First-principles data

| Formula | Symmetry | Theory | Result |
|---|---|---|---|
| PdCu6Au | P4/mmm, no. 123 | r2SCAN | absorption of a small sphere in water (400 to 700 nm) 23 μm²/μm³; absorption of a small sphere in water (700 to 1350 nm) 3.2 μm²/μm³ |
| KNa2AlO3 | Pnma | r2SCAN | volume 13.8 Å³/atom |
| RbPbAsCl6 | P312, no. 149 | HSE06 | theoretical least direct gap 3.95 eV; theoretical band gap with spin-orbit coupling 3.73 eV; theoretical least direct gap with spin-orbit coupling 3.73 eV |
| Ca2Ni4GeSi | P-3m1, no. 164 | r2SCAN | elastic constant (C11) 216 GPa; elastic constant (C12) 82.9 GPa; elastic constant (C13) 27.2 GPa; elastic constant (C33) 118 GPa; elastic constant (C44) 21.1 GPa; elastic constant (C14) 0.7 GPa |
| Hf2RhIrBi2 | Pm | HSE06 | theoretical least direct gap 0.40 eV; theoretical band gap with spin-orbit coupling 0.35 eV; theoretical least direct gap with spin-orbit coupling 0.35 eV |
| Ta4MoOSe9 | R3m, no. 160 | r2SCAN+rVV10 | states at Fermi level with spin-orbit coupling 0.42 per eV per atom |
| Rb2LiPS4 | P-1, no. 2 | HSE06 | theoretical least direct gap 4.07 eV; theoretical band gap with spin-orbit coupling 4.07 eV |
| RaZnO2 | P3121 | r2SCAN | electrons per atom (filled shells, Zn 3d) 9.9; band centre from the valence band top (filled shells, Zn 3d) -4.84 eV; electrons per atom (filled shells, O 2p) 5.4; band centre from the valence band top (filled shells, O 2p) -1.69 eV |
| Mg6PdAu2 | P-3m1, no. 164 | r2SCAN | reflectance (450 nm) 76 %; reflectance (550 nm) 78 %; reflectance (633 nm) 75 %; reflectance (650 nm) 74 % |
| Zn3AsICl2 | Pm, no. 6 | r2SCAN+rVV10 | quadrupole coupling size (I) 370 MHz; highest NQR line (I) 111 MHz |
| Ca2MgZn4In3 | P-4m2, no. 115 | r2SCAN | wavelength (dip in reflectance) 690 nm; reflectance (dip in reflectance) 50 % |
| TGG (Tb3Ga5O12) | - | r2SCAN | nearest neighbours (Ga–O) 1.85 Å; nearest neighbours (Tb–O) 2.35 Å |